Simulation summary

trigonal Mo3Nb2Ti4 in P-3m1, no. 164 / SevenNet-l3i5 (machine-learned potential) / volume per atom 16 Å³/atom
tetragonal CdIr2Mo in P4/mmm, no. 123 / DFT (PBEsol) / volume per atom 15 Å³/atom
triclinic Au8BiIn2 in P-1, no. 2, biaxially strained by -0.8% in the (100) plane / DFT (r2SCAN) / volume per atom 20 Å³/atom
trigonal Hf2PtS8Zr in P3m1, no. 156 / rev-vdW-DF2 / volume per atom 21 Å³/atom
trigonal S4Sn3Te2 in P3m1, no. 156 / r2SCAN+D3(BJ) / volume per atom 26 Å³/atom
trigonal S5Se2TeZn8 in P3m1, no. 156 / DFT (PBEsol) / volume per atom 21 Å³/atom
CdZn7S8 in P3m1 / DFT (r2SCAN) / volume per atom 20 Å³/atom
cubic BeHg3S4 in P-43m, no. 215, biaxially strained by +1.2% in the (001) plane / PET-OMat-S (machine-learned potential) / volume per atom 23 Å³/atom